Compound	Symmetry	Functional	Remark	Formation energy [eV/atom]	observed
Ta3Nb2W	Cmmm	PET-MAD-S 1.6 (machine-learned potential)	-	-0.03	-
tetragonal Ca$_{2}$SrZr$_{2}$O$_{7}$	I4/mmm, No. 139	r²SCAN	doubtful: two programs disagree under PBEsol	-3.42	-
cubic VW	Fd$\bar{3}$m, No. 227	LDA	-	-0.09	-
tetragonal Na$_{2}$MgI$_{4}$	I4/mmm, No. 139	r²SCAN	-	-1.34	-
monoclinic K$_{2}$Li$_{2}$Cd$_{2}$Se$_{3}$S	C2, No. 5	LDA	doubtful: it includes the strain energy of another functional's geometry	-1.10	-
hexagonal VO$_{2}$	P6$_{3}$mc, No. 186	r2SCAN+D3(BJ)	-	-2.42	V2O4 (P21/c): formation enthalpy = -342 kcal/mol (298 K)
orthorhombic HfTiVN$_{3}$	Imm2, No. 44	TM	-	-1.58	-
CsTlO2	R-3m	SevenNet-0 (machine-learned potential)	-	-0.93	-